Computed values

At the r²SCAN level, Y5PtAu2 (Pbam) shows a distance between the nearest yttrium and platinum atoms of 2.71 Å and a distance between the nearest yttrium and gold atoms of 2.90 Å.